| crystal | symmetry | case | method | remark | result |
|---|---|---|---|---|---|
| Cu7Ge | Fm-3m | - | BEEF-vdW | - | volume per atom 13 Å^3/atom |
| V5Ru | Cmmm | -1.5% biaxial strain in the (100) plane | r²SCAN | without LO-TO splitting | top zone-centre optical mode 321 cm⁻¹ |
| Ag2ZnSiS4 | Pc | uniaxial strain ε = -3% along [001] | HISS | - | lowest zone-center optical phonon frequency (negative if imaginary) 40.78 cm⁻¹ |
| NbMo2 | P4/mmm | - | r²SCAN | doubtful | mean density of states in a window of roughly ±0.2 eV centred on E_F 0.470 states/eV per atom |
| FrKBrCl | P2/m | - | mBEEF | - | volume per atom 41 Å^3/atom |
| InSnBi | F-43m | constrained to the AgSnBi lattice | DFT-LDA | - | calculated band gap E_g 0.0 eV |
| LiAlSn2O6 | R3 | - | r²SCAN | - | ω_max(Γ) of the simulation cell 723.0 cm⁻¹ |
| Cu2SnSSe2 | Cmc21 | - | PET-MAD-S 1.6 (machine-learned potential) | - | Hill-averaged shear modulus G_H 23.04 GPa; isotropic Young's modulus in the Voigt–Reuss–Hill (VRH) scheme 61.70 GPa; ν_VRH 0.339; v_L (polycrystal) 4.170 km/s; polycrystalline shear wave velocity 2.060 km/s; elastic Debye temperature θ_D 244.9 K |